{"formula": "Fe7B3", "sg": "P63mc", "case": "(10-10) surface", "xc": "r²SCAN", "surface energy σ [J/m^2]": 2.45}
{"formula": "BaMn2As2(0 0 1) surface", "sg": "I4/mmm", "xc": "r²SCAN", "surface energy σ [J/m^2]": 0.63}
{"formula": "CsRb2TlAt4(1 1 0) surface", "sg": "P4/mmm", "xc": "r2SCAN+rVV10", "surface energy σ [J/m^2]": 0.20}
{"formula": "TeS2(3 1 0) surface", "sg": "C2", "xc": "r2SCAN+rVV10", "remark": "may be polar", "surface energy σ [J/m^2]": 0.26}
{"formula": "Ca4Y4Mn2Fe2GaZr3O24(0 0 1) surface", "sg": "Cc", "xc": "r²SCAN", "remark": "may be polar", "surface energy σ [J/m^2]": 1.36}
{"formula": "Mn3ReO8(01-12) surface", "sg": "P-3m1", "xc": "r²SCAN", "surface energy σ [J/m^2]": 0.88}
{"formula": "ScW2Re2C4(0001) surface", "sg": "P63mc", "xc": "r²SCAN", "surface energy σ [J/m^2]": 3.23}
{"formula": "K2Mg2Al2(OH)F11(0 0 1) surface", "sg": "P212121", "xc": "r²SCAN", "surface energy σ [J/m^2]": 0.56}
{"formula": "Ti5FeSb3(10-10) surface", "sg": "P63/mcm", "xc": "r²SCAN", "surface energy σ [J/m^2]": 1.12}
{"formula": "AgInS2(10-17) surface", "sg": "R-3m", "xc": "r²SCAN", "remark": "perhaps lowered by a distortion", "surface energy σ [J/m^2]": 0.41}
{"formula": "Hg3Cd4Te6I2(01-11) surface", "sg": "P3m1", "xc": "r²SCAN", "remark": "perhaps lowered by a distortion", "surface energy σ [J/m^2]": 0.21}
{"formula": "TiPdAu3(0 0 1) surface", "sg": "Cm", "xc": "r²SCAN", "surface energy σ [J/m^2]": 1.59}
{"formula": "SrPt3Se4(2 1 1) surface", "sg": "Pm-3n", "xc": "r2SCAN+rVV10", "surface energy σ [J/m^2]": 0.85}
{"formula": "chalcopyrite MgSiAs2(1 0 2) surface", "xc": "r²SCAN", "surface energy σ [J/m^2]": 0.75}
{"formula": "Co3NiAlSi3", "sg": "P1", "case": "(10-2) surface, no spin", "xc": "r²SCAN", "surface energy σ [J/m^2]": 2.30}
{"formula": "Ag2HgZnF4(1 0 3) surface", "sg": "I-42m", "xc": "r²SCAN", "remark": "perhaps lowered by a distortion", "surface energy σ [J/m^2]": 0.08}